bare amorphous InGaZnO4, Cl atom (bonded to Cl, and to O of the surface) of intact adsorbed Cl2, coverage 0.86 per nm² by r2SCAN on r2SCAN+rVV10 geometries (remark: one small patch, and a learned potential made the glass; partly dissociated, with a bond stretched by over 18%; at best metastable, as a reacted form is lower; less sure, as electrons probably drifted into a level that the hole pulls down) → Bader charge of Cl with the core hole (hole charge included) 0.35 e, increase in the adsorbate's Bader electron population with the core hole (an overestimate of the charge transfer) 0.50
α-cristobalite SiO₂(101) with 4.9 Q³ silanols/nm², Hf atom (in C12H15HfO; bonded to O and 10 C, and to O of the surface) of the adsorbed product of the step O-Hf(MeCp)2(OMe)* + H2O → O-Hf(MeCp)2(OH)* + MeOH (earlier: Hf(MeCp)2Me(OMe) binds at O-H and loses Me as CH4), θ = 0.61 nm⁻² by r2SCAN on r2SCAN+rVV10 geometries (remark: the product may have lower forms) → Hf Bader charge (ground state) 2.33 e, Bader charge of Hf with the core hole (hole charge included) 2.28 e, increase in the adsorbate's Bader electron population with the core hole (an overestimate of the charge transfer) 0.19